Computed values

Within LDA (VWN), hexagonal Mg4CuPdGe2 (P-6m2) is found to have a near-Fermi-level density of states (DOS, window half-width ≈ 0.2 eV) of 0.363 states/eV per atom.
cubic Au2CuIn (Fm-3m) was studied in DFT (PBEsol), where its near-Fermi-level density of states (DOS, window half-width ≈ 0.2 eV) equals 0.263 states/eV per atom, its average v_F equals 13.31 10⁵ m/s and its E − E(Pmmn) equals 25.91 meV per atom.
monoclinic Y3Ru2Zn4 (C2/m) (biaxially strained by +2% in the (001) plane) was studied in DFT (r2SCAN), where its near-Fermi-level density of states (DOS, window half-width ≈ 0.2 eV) equals 0.610 states/eV per atom, its strain energy per atom equals 5.614 meV per atom and its mean biaxial stress (tension positive) equals 2.294 GPa.
Within SCAN, purple plague (AuAl2) (shear strain of +1.5% between the [001] and [110] directions) is found to have a near-Fermi-level density of states (DOS, window half-width ≈ 0.2 eV) of 0.292 states/eV per atom, an average v_F of 11.21 10⁵ m/s, a strain energy per atom of 0.706 meV per atom and a shear stress τ of 0.827 GPa.
tetragonal WRu4 (I4/m) was studied in DFT (LDA), where its near-Fermi-level density of states (DOS, window half-width ≈ 0.2 eV) equals 1.002 states/eV per atom.
tetragonal VCoGe2 (P4/nmm) ((001) biaxial strain, ε_∥ = +1%, ε_⊥ = 0) was studied in DFT (r2SCAN), where its near-Fermi-level density of states (DOS, window half-width ≈ 0.2 eV) equals 0.719 states/eV per atom, its strain energy per atom equals 3.327 meV per atom and its mean biaxial stress (tension positive) equals 3.753 GPa.
Within WC+SOC, TiP (Fm-3m) is found to have a near-Fermi-level density of states (DOS, window half-width ≈ 0.2 eV) of 0.664 states/eV per atom and an average v_F of 5.054 10⁵ m/s.
Within hybrid DFT (HSE06), orthorhombic TaFeB (Cmcm) (pressurized to 8 GPa) is found to have a near-Fermi-level density of states (DOS, window half-width ≈ 0.2 eV) of 0.181 states/eV per atom, a spin polarization near the Fermi level of -25.40 % and a max. atomic spin moment m_s of 2.835 Bohr magnetons.
cubic Ti5Ir3 (Im-3m) was studied in DFT (PBEsol), where its near-Fermi-level density of states (DOS, window half-width ≈ 0.2 eV) equals 0.921 states/eV per atom, its Voigt–Reuss–Hill shear modulus equals 63.16 GPa, its modulus of elasticity (Hill average) equals 172.5 GPa, its single-crystal elastic constant C11 equals 267.1 GPa, its single-crystal elastic constant C12 equals 187.6 GPa and its single-crystal elastic constant C44 equals 86.13 GPa.
Fe7InN2 (Fm-3m) (+0.75% biaxial strain in the (001) plane) was studied in DFT (PBEsol), where its near-Fermi-level density of states (DOS, window half-width ≈ 0.2 eV) equals 1.282 states/eV per atom, its spin polarization near the Fermi level equals -32.32 %, its max. atomic spin moment m_s equals 3.010 Bohr magnetons, its strain energy per atom equals 1.006 meV per atom and its mean biaxial stress (tension positive) equals 1.891 GPa.
tetragonal Np (P4/nmm) (biaxially strained by +2.4% in the (001) plane) was studied in PBEsol+SOC, where its near-Fermi-level density of states (DOS, window half-width ≈ 0.2 eV) equals 2.899 states/eV per atom and its average v_F equals 1.434 10⁵ m/s.
Within WC, tetragonal Sc4RhCo3 (P4/mmm) is found to have a near-Fermi-level density of states (DOS, window half-width ≈ 0.2 eV) of 0.487 states/eV per atom.